Calculated properties

r²SCAN+D3(BJ)-ATM gives LuSF (R-3m) a mean electron mass of 0.55 electron masses.